First-principles data

amorphous Al2O3 with 7.2 OH/nm², reaction MoF6 → MoF5* + F* at a full inhibitor layer of butylphosphonic acid (bound by BuPO3H2 + OH* → PC4H10O3* + H2O; 5.4 per nm²), less one molecule per cell,, cell footprint 1.11 nm²
functional: rev-vdW-DF2//r2SCAN+rVV10
remark: not checked against measurements; a higher saddle may lie on the way; an unconfirmed saddle; one patch of a glass that a learned potential made; the reference layer relaxed to a lower form; the slab has a lower form
change in transition-state energy on inhibition, inhibited minus uninhibited, most favourable site on each surface: 1.06 eV